Simulation summary

| formula | space group | system | method | remark | result |
|---|---|---|---|---|---|
| barium metaphosphate | C2/c, no. 15 | on the lattice of BaAs2O6 | HSE06 | - | computed minimum direct band gap 6.380 eV |
| CaMnO2 | P4/mmm | spins parallel | r2SCAN | - | mean atomic volume 12.1 Å³/atom |
| AgInSn | P4mm, no. 99 | at 4 GPa | LAK | - | near-Fermi-level density of states (DOS, window half-width ≈ 0.2 eV) 0.352 states/eV per atom |
| Nb₆GaCo | Pm-3, no. 200 | - | PBEsol+DMFT | - | largest local d moment surviving at long times in the paramagnet 0.370 Bohr magnetons; largest instantaneous d-shell magnetic moment 1.740 Bohr magnetons; QP mass enhancement 1.238 |
| CaO₄ | C2/c, no. 15 | - | SevenNet-l3i5 (machine-learned potential) | doubtful: it relaxed to a cell whose proportions differ from the given one's by over 8% | K0 81 GPa |
| cadmium aluminate | P2₁/m, no. 11 | - | PBEsol | - | CBM effective mass 0.34 m_e |
| BeCd₅Se₆ | P3m1, no. 156 | - | SevenNet-l3i5 (machine-learned potential) | without LO-TO splitting | top zone-centre optical mode 494 1/cm |
| CdGeCl₄ | C2/m, no. 12 | on the lattice of CdGeBr4 | DD-PBE0 | - | computed energy gap 4.86 eV |
| ordered Zr₀.₅Ti₀.₅SeTe | P3m1, no. 156 | at 4.5 GPa | r²SCAN+rVV10 | - | near-Fermi-level density of states (DOS, window half-width ≈ 0.2 eV) 0.308 states/eV per atom |
| AlMo₅ | Cmmm, no. 65 | - | r2SCAN | - | near-Fermi-level density of states (DOS, window half-width ≈ 0.2 eV) 0.787 states/eV per atom; G_Hill 95.74 GPa; E_VRH 252.7 GPa; Poisson's ratio (Hill) 0.320; aggregate compressional wave velocity VP 6.309 km/s; transverse sound velocity vt of the polycrystalline aggregate 3.249 km/s |
| HfSc₂Zn₃ | P4/mmm, no. 123 | - | HSE06 | - | mean atomic volume 18.5 Å³/atom |
| NiAg₄Cu₃ | C2/m, no. 12 | - | r2SCAN | - | mean atomic volume 14.3 Å³/atom |